Compound	Space group	Method	Result
alpha-BiB3O6	C2, monoclinic	at 0 K, r2SCAN	largest clamped electro-optic coefficient 5.40 pm/V; highest clamped EO figure of merit n³r 34.0 pm/V; maximum clamped electro-optic figure of merit n³r/ε (ε along the field) 4.31 pm/V
orthorhombic NbTi3KO9	Pmn21, orthorhombic	at 0 K, r2SCAN	largest clamped electro-optic coefficient 20.46 pm/V; maximum clamped electro-optic figure of merit n³r 207.9 pm/V; highest ratio of constant-strain n³r to relative permittivity along the field 4.68 pm/V
ScAlN2	Pmc21	at 0 K, r2SCAN	largest clamped electro-optic coefficient 2.03 pm/V; maximum clamped electro-optic figure of merit n³r 25.3 pm/V; highest ratio of constant-strain n³r to relative permittivity along the field 1.71 pm/V
monoclinic Na2TiSi2O7·2H2O	C2, monoclinic	at 0 K, r2SCAN	largest clamped electro-optic coefficient 19.23 pm/V; highest clamped EO figure of merit n³r 102.6 pm/V; maximum clamped electro-optic figure of merit n³r/ε (ε along the field) 9.17 pm/V
tetragonal Ti2BiRbO6	P4mm, tetragonal	at 0 K, PBEsol	largest clamped electro-optic coefficient 32.92 pm/V; highest clamped EO figure of merit n³r 458.4 pm/V; highest ratio of constant-strain n³r to relative permittivity along the field 13.46 pm/V
tetragonal TiGaLiO4	P4122, tetragonal	at 0 K, r2SCAN	largest clamped electro-optic coefficient 0.43 pm/V; maximum clamped electro-optic figure of merit n³r 3.9 pm/V; highest ratio of constant-strain n³r to relative permittivity along the field 0.26 pm/V
trigonal Cs3Sb2I3Br6	P3m1, trigonal	at 0 K, r2SCAN+rVV10	largest clamped electro-optic coefficient 2.44 pm/V; highest clamped EO figure of merit n³r 24.6 pm/V; maximum clamped electro-optic figure of merit n³r/ε (ε along the field) 1.87 pm/V
NaSbP2S6	P21	at 0 K, r2SCAN+rVV10	largest clamped electro-optic coefficient 12.71 pm/V; maximum clamped electro-optic figure of merit n³r 184.8 pm/V; highest ratio of constant-strain n³r to relative permittivity along the field 15.32 pm/V
rhombohedral AgCdN3O6	R3, rhombohedral	at 0 K, r2SCAN	largest clamped electro-optic coefficient 6.04 pm/V; highest clamped EO figure of merit n³r 34.9 pm/V; maximum clamped electro-optic figure of merit n³r/ε (ε along the field) 5.00 pm/V
RbK3Nb3SbO12	R3m	at 0 K, r2SCAN	largest clamped electro-optic coefficient 26.64 pm/V; highest ratio of constant-strain n³r to relative permittivity along the field 8.45 pm/V; maximum clamped electro-optic figure of merit n³r 276.7 pm/V
CsIO3	R3m	at 0 K, r2SCAN	largest clamped electro-optic coefficient 4.66 pm/V; maximum clamped electro-optic figure of merit n³r 25.9 pm/V; highest ratio of constant-strain n³r to relative permittivity along the field 4.20 pm/V
monoclinic Hg2I2ClF	Cm, monoclinic	at 0 K, r2SCAN+rVV10	largest clamped electro-optic coefficient 7.46 pm/V; highest clamped EO figure of merit n³r 58.7 pm/V; maximum clamped electro-optic figure of merit n³r/ε (ε along the field) 6.13 pm/V